Computed values

According to DFT-HSE06, Sc,H-codoped monoclinic ZrO2 (P21/c) with Sc on 3.12% of cation sites and H on 1.56% of anion sites (zero pressure, one Zr31ScO63H SQS) has a mean static relative permittivity at constant strain of 19.0, a lowest principal clamped static permittivity ε^S of 16.1, a middle principal static relative permittivity at fixed strain of 19.6 and a highest principal component of the static clamped-strain permittivity of 21.1.
According to r²SCAN+rVV10 with PBEsol's Born charges and ε∞, (Zn, Nb) co-doped BaTiO3 perovskite (1 Zn and 2 Nb on Ti sites per 8 f.u.) (lowest-energy configuration found, relaxed at zero stress, space group Cm, pseudocubic axes a ≤ b ≤ c, single domain, clamped, 0 K) (remark: this method missed its lab check; the cell is polar, so this may be a frozen ferroelectric's response) has a mean zero-frequency dielectric permittivity ε(0) of 68.6, a static dielectric constant ε0 in the a direction of 117, an εb(0) of 44.3 and a static εr along c of 44.3.